Computed values

[r²SCAN+rVV10] polar orthorhombic (Pca21) Hf0.5Zr0.5O2 with La on 6.25% of the cation sites and compensating vacancies on 1.56% of the O sites, (111) film biaxially strained by -2%, one Hf15Zr15La2O63 SQS, P reversal in 32 f.u., lowest path found, path unconstrained (remark: not checked against measurements): polarization reversal barrier = 39.4 meV per formula unit
[r²SCAN+rVV10] single Cu adatom on a 1-ML pseudomorphic Ta overlayer on W(110) (remark: not checked against measurements; the added element's arrangement is assumed): minimum activation energy for surface diffusion by hopping = 0.287 eV
[r²SCAN ΔSCF] amorphous In-Zn oxide (In:Zn = 2:1), O atom (neighbours Zn at 2.01 Å (which has 4 O), In at 2.11 Å (5 O), In at 2.11 Å (6 O); 2.48 Å from the defect) at an O vacancy holding one H (charge -1; as H on metal; the missing O was bonded to 3 In and 1 Zn; nearest metals Zn at 1.8 Å, In at 1.8 Å, In at 2.2 Å, Zn at 2.9 Å and In at 3.2 Å) (remark: not checked against measurements; a learned potential made the glass; it may ionize in a larger cell; metals trap two of the electrons, and in HSE06 such forms are almost never as stable as charge +1; without the cell's charged background, about 0.2 eV higher per unit of positive charge): O 1s core-level binding energy shift relative to the O average in the defect-free film = -0.81 eV
[r²SCAN+rVV10] a free-standing (101) film of 5 cation layers cut from tetragonal (P42/nmc) HfO2, indexed on a 3.6 × 3.6 × 5.2 Å cell, with 4 H2O taken up on each face per 45 Å² cell (remark: the same calculation in HSE06 missed its lab check; it may have no barrier to the lower form; some molecules are loosely bound and turn easily; sensitive to the arrangement of H; only metastable; the k-mesh can miss a band edge): ionisation potential from the bulk valence band maximum at the higher-vacuum-level face = 6.49 eV, ionisation potential from the bulk valence band maximum at the lower-vacuum-level face = 6.25 eV
[optB88-vdW//rev-vdW-DF2] H-transfer step from adsorbed CHCCHCHCC to the Mo(110) surface, CHCCHCHCC* → CCCHCHCC* + H* (remark: not checked against measurements): ΔE_rxn (species adsorbed separately) = 0.08 eV
[dielectric-dependent r²SCAN hybrid on r²SCAN geometries] cubic BP (F-43m), full screw dislocation, Burgers vector 1/2⟨110⟩, line along ⟨110⟩, core structure: glide set, reconstructed with a double period, dipole array with cores 16 Å apart (remark: the same calculation in r2SCAN missed its lab check; the lowest core is split in two, so its energy depends on the cell): core energy relative to the lowest-energy core structure in r2SCAN = 0.100 eV/Å
[rev-vdW-DF2] B2H6 adsorbate on a clean RuAl(110) substrate, non-dissociative adsorption, θ = 1.00 nm⁻² (remark: the same calculation in r2SCAN+rVV10 missed its lab check; at best metastable, as a reacted form is lower in r2SCAN+rVV10): E_ad (negative values indicate attraction to the surface) = -0.58 eV
[r2SCAN] AlN (wurtzite), Gd content 4.17% of cation sites, zero external stress, random alloy modelled by one Al46Gd2N48 SQS, no domain walls (remark: not checked against measurements): C11 = 379 GPa, C12 = 136 GPa, C13 = 109 GPa, C33 = 358 GPa, C44 = 113 GPa
[RPBE on rescaled rev-vdW-DF2 geometries] substitutional P impurity at a lattice site 2.2 Å beneath the (110) surface of Nb (remark: the same calculation in rev-vdW-DF2 missed its lab check on pure metals): substitutional impurity formation energy (μ_P set by gaseous PH3 minus 3/2 H2, μ_Nb by bulk solid Nb) = -0.47 eV, ΔE_seg (this site minus the equivalent site at 4.6 Å depth) = 0.44 eV
[RPBE] tungstenite (WS2) (P6_3/mmc), Cl substituting for S paired with N substituting for S, 2H polytype, at the measured lattice, charge 0, C3v symmetry, local vibrational mode: the 2nd highest of 3: harmonic frequency = 562 1/cm
[rev-vdW-DF2//r²SCAN+rVV10] Si(111), with one H on each top Si atom, etch step (*Si)3Si(OH) + H2O(g) → (*Si)2Si(OH)2 + *SiH (H2O breaking the Si-Si back bond), 1.15 nm² cell (remark: r2SCAN+rVV10 missed its lab check on barriers): reaction barrier measured from the adsorbed initial state = 1.94 eV, barrier height relative to the separated reactants = 1.50 eV, reverse activation energy = 1.60 eV
[ωB97M-V/C-PCM//B3LYP-D4] splitting of the germanium model compound Ge(OH)3-GeH3 at the Ge-Ge bond by the HF2⁻ anion in water, with 3 extra explicit water molecules and 1 M etchant, via an associative route other than the lowest route identified (remark: this method missed its lab check; ωB97M-V's barriers for Ge and SiGe are far above those from measured etch rates): ΔG‡ at 25 °C (maximum rise in G from the reactants or any prior minimum) = 125.9 kJ mol⁻¹
[HSE06 on r²SCAN geometries] amorphous InGaZnO4 (cooled at 3 K/ps), In atom (neighbours O at 2.05, 2.06, 2.10, 2.23 and 2.25 Å; nearest metal In at 3.24 Å; 4.91 Å from the defect) at an O vacancy (charge +1; the missing O was bonded to 2 Ga and 1 Zn; nearest metals Ga at 1.6 Å, Zn at 1.7 Å, Ga at 2.1 Å, Zn at 3.6 Å and Zn at 3.6 Å) (remark: a learned potential made the glass; this form is never the stable one in HSE06): integrated s spin density within the atom's PAW sphere = 0.002 electrons, p contribution to the atom's net spin in its projector augmented-wave (PAW) sphere = 0.001 electrons, l = 2 spin population in the atom's PAW augmentation sphere = 0.000 electrons
[r²SCAN+rVV10//rev-vdW-DF2] the reaction CHCHCHC* → CCHCHC* + H* on Al-terminated θ-CuAl2(001) (remark: not checked against measurements): ΔE_rxn (species adsorbed separately) = 0.81 eV
[DD-PBE0] substitutional N at the O site in a-InGaZnO with In:Ga:Zn = 1:1:4 (remark: a learned potential made the glass; not checked against measurements, and a related check on crystals missed): σ[ε(+1/-1)], site-to-site = 0.18 eV, SD over sites of the (+1/-1) CTL above the VBM = 0.17 eV
[harmonic transition-state theory on optB88-vdW//rev-vdW-DF2] the reaction SiCl3N(CH3)2* → SiCl2N(CH3)2* + Cl* on Si-terminated hexagonal MoSi2(10-11) (remark: the same calculation in rev-vdW-DF2 missed its lab check on barriers; the saddle is mainly another motion than the bond's breaking): log10(k_f/s⁻¹) at 200 °C = 3.2, log10(k_f/s⁻¹) at 300 °C = 4.5, log10(k_f/s⁻¹) at 400 °C = 5.5, log10 of the site-normalized backward rate constant in s⁻¹ at unit coverages, 300 °C = -2.5, common logarithm of the reaction probability per molecule striking the surface from the gas at 300 °C = -6.3
[r²SCAN+rVV10] (001)-oriented rock-salt SrO/BaO superlattice, sublayers of 1 and 1 cation planes, respectively, stress-free P4/mmm structure (remark: not checked against measurements; its symmetry isn't settled): ⟨Sr–X⟩ bond length = 2.676 Å, min. Sr bond length = 2.674 Å, effective CN of Sr atoms = 6, max. Sr displacement from ideal site = 0.00 Å, ⟨Ba–X⟩ bond length = 2.676 Å, min. Ba bond length = 2.674 Å
[ωB97M-V/SMD//B3LYP-D4] rupture of the Si–N bond of SiF3-NHSiH3 (a molecular model of silicon nitride) by the OH⁻ anion together with the N(CH3)4⁺ cation in water, 1 M pre-complexed etchant, +3 explicit H2O, associative route (remark: this method missed its lab check; ωB97M-V's Si-N barriers are far below those from measured etch rates): contribution of the gas-phase electronic energy to Δ‡G at T = 25 °C = 20.7 kJ mol⁻¹, ΔΔG‡_solv (continuum model, 25 °C) = 51.4 kJ mol⁻¹, zero-point vibrational energy (ZPVE) contribution to the Gibbs energy of activation at 25 °C = -10.5 kJ mol⁻¹, thermal enthalpy contribution to the Gibbs free energy of activation at 25 °C = -3.2 kJ mol⁻¹, activation entropy term −TΔS‡ at 25 °C = 4.9 kJ mol⁻¹
[HISS] β-Si3N4 (P63/m), Ti on Si's site, net spin 0 μB at charge 0 and 1 μB at charge -1 (remark: such values missed their lab check): photon energy of vertical emission on electron capture at charge 0, if radiative = 2.02 eV, vertical photoionization energy for electron emission from charge state -1 = 3.72 eV, classical (Franck-Condon) emission energy for radiative hole capture at charge -1 = 2.90 eV, Franck-Condon photoionization energy for hole release from charge 0 = 4.61 eV
[scalar-relativistic LDA] single gas-phase pair of neutral Ca and Xe atoms, zero of energy at infinitely separated atoms, lowest electronic state obtained (remark: not checked against measurements): V(r = 0.6 Å) = 1045.5 eV, V(r = 0.7 Å) = 628.9 eV, V(r = 0.8 Å) = 405.4 eV, V(r = 0.9 Å) = 274.9 eV, V(r = 1 Å) = 191.1 eV, V(r = 1.1 Å) = 133.3 eV
[ωB97M-V/C-PCM//B3LYP-D4] Ge–Ge oxidation by H2O2(aq) in the GeF3-GeH3 cluster model of Ge, microsolvated by 3 additional H2O, c(etchant) = 1 mol/L, oxidation in multiple steps (remark: this method missed its lab check; the change with temperature is unreliable; B3LYP-D4 and ωB97M-V disagree, so the saddle may be misplaced; ωB97M-V's barriers for Ge and SiGe are far above those from measured etch rates): common logarithm of the transition-state theory (TST) rate per bond per second in 1 molar etchant at 80 °C = -0.8
[ωB97X-D3(BJ)] gaseous SiHFI⁻, singlet, anion of: fluoroiodosilyl radical: net Hirshfeld charge on the Si atom = -0.12 e, net Hirshfeld charge on the H atom = -0.16 e, net Hirshfeld charge on the F atom = -0.29 e, net Hirshfeld charge on the I atom = -0.43 e
[optB88-vdW//rev-vdW-DF2] reaction Ru(dmbd)(CO)3* → Ru(CO)3* + dmbd* on Ru(0001), dmbd: 2,3-dimethylbutadiene (remark: the same calculation in rev-vdW-DF2 missed its lab check; a ligand is bound by another atom than usual; the path may rise further; only an estimate, as no saddle converged): E_a from the adsorbed reactant = 1.31 eV
[PBEsol ΔSCF on r²SCAN+rVV10 geometries] uncovered (0001) face of cobalt, C atom (in C6H15NSi; bonded to 3 H and C; one of 4 alike) of reacted SiH3(NiPr2) (split into C6H15NSi (on Co) and 2 × H (on Co)), areal coverage of 1.19 per square nanometer (remark: not checked against measurements; other products may be lower; the hole is probably overscreened in this small cell; a charge-transfer final state, so the main line may lie higher): vacuum-referenced C 1s binding-energy shift (work function of the adsorbate-free surface added) vs. gas-phase SiH3(NiPr2) (C bonded to 3 H and C) = -0.03 eV
[r²SCAN+rVV10] CO2(ads) on TiN(111) with oxygen termination (1 ML, next nitrogen sites) and an H:O ratio of 1:3 in the terminating layer, H being bound to O, non-dissociative adsorption, θ = 1.08 nm⁻² (remark: not checked against measurements; an idealized termination): E_ad (negative values indicate attraction to the surface) = -0.45 eV
[ωB97M-V/SMD//B3LYP-D4] Ge–H bond oxidation by peracetic acid (PAA) in water for the GeH(SiH3)F-H cluster model of SiGe, microsolvated by 3 additional H2O, c(etchant) = 1 mol/L, oxidation in multiple steps (remark: this method missed its lab check; probably too high, as this functional overestimates saddles with a long O-O bond): Gibbs energy of the second transition state relative to the separated reactants (Ge-O forms, H-O forms, Ge-H breaks and O-O breaks, 25 °C) = 130.1 kJ/mol
[LAK on r²SCAN geometries] amorphous In-Ga-Zn oxide (In:Ga:Zn = 1:2:1), O atom (bonded to 2 In, 1 Ga and 1 Zn; 3.61 Å from the defect) at an O vacancy holding one H (charge -1; as H on metal; the missing O was bonded to 2 In and 1 Ga; nearest metals Ga at 1.6 Å, In at 1.9 Å, In at 2.3 Å, In at 3.2 Å and Zn at 3.3 Å) (remark: such values missed their lab check; a learned potential made the glass; metals trap two of the electrons, and in HSE06 such forms are almost never as stable as charge +1): NQCC C_Q for ¹⁷O = 1.43 MHz
[transition-state theory on HSE06-D3(BJ)//r²SCAN+rVV10] amorphous Ta2O5 with 4.7 OH/nm², H2 adsorbed on a full inhibitor layer of (dimethylamino)trimethylsilane (bound by SiMe3(NMe2) + H* → SiC3H9* + C2H7N; 3.9 per nm²), 1.27 nm² slab cell, gas phase at 10 Pa (remark: r2SCAN+rVV10 missed its lab check on layers' densities and losses; one patch of a glass that a learned potential made; the slab has a lower form): log10 θ_eq of the intact molecule at 250 °C, neglecting reactions = -7.1
[r2SCAN] H_i near the interfaces of Hf0.5Zr0.5O2 with a SiO2 interlayer on Si(001), 1.0 Å into the Si from interface 1, the upper (001) face of Si against SiO2, bonded to 2 Si at charge +1, bonded to 1 Si at charge -1 (remark: one site in one model; one charge is only metastable; a lower state of another sort isn't counted; the same calculation in HSE06 missed its lab check): thermodynamic transition level ε(+1/0) relative to the Si valence band maximum = 0.79 eV
[scalar-relativistic r²SCAN] an isolated pair of neutral Cl and Ar atoms, lowest electronic state found, spin-unrestricted: net number of unpaired electrons at 1 Å = 1, net number of unpaired electrons at 1.1 Å = 1, net number of unpaired electrons at 1.2 Å = 1, net number of unpaired electrons at 1.3 Å = 1, net number of unpaired electrons at 1.4 Å = 1, net number of unpaired electrons at 1.5 Å = 1
[HSE06-D3(BJ)//r²SCAN+rVV10 with a CCSD(T) cluster correction] α-cristobalite SiO2(101) with 4.9 Si-H per nm², etch step (*O)3SiH + HF(g) → (*O)2SiHF + *OH (HF breaking the Si-O back bond), computational cell spanning 1.63 nm² in the surface plane (remark: r2SCAN+rVV10 missed its lab check on barriers): reaction barrier measured from the adsorbed initial state = 1.32 eV, barrier height relative to the separated reactants = 1.06 eV, reverse activation energy = 0.92 eV
[r2SCAN] oxygen interstitial defect in a-Ga-Zn-O, Ga/Zn = 1/2, site with a peroxide configuration at q = 0, O–Ga = 1.90 Å and O–Zn = 2.08 Å on one O, O–Zn = 1.92 and 1.98 Å on the other (remark: a learned potential made the glass; not checked against measurements, and a related check on crystals missed; the RPA puts such levels lower in energy; one site in one model): trap depth E_c − E_t (0/2-) = 0.85 eV